According to HSE06+D3, tetragonal Ag₂HgSnTe₄ (space group #121) has a ΔH_f of -0.1 eV/atom.